When Hg6S5Se (space group P3m1) is calculated with WC, the V/N is 26 Å³ per atom. We ran PBEsol on CuAlTe2 (space group R-3m) and found that its D(E) averaged from about 0.2 eV below to about 0.2 eV above EF is 0.459 states/eV per atom and its ⟨vF⟩ is 5.987 10⁵ m/s. We ran r2SCAN on Mg6PdSb (space group Amm2) and found that its E_f is -0.2 eV atom⁻¹. We ran PBE on CdFeTe2 (space group P-4m2) and found that its net magnetic moment μ is 0.0 μB/atom.